Computed values

Q: What does r2SCAN with semicore states give for a Ga atom (bonded to 4 O at 1.79 to 1.89 Å) in a-InGaZnO4 model prepared by cooling at 270 K/ps (defect-free, melt-quenched sample 7) (remark: such values missed their lab check; a learned potential made the glass)?
A: The ⁷¹Ga C_Q is -22.2 MHz.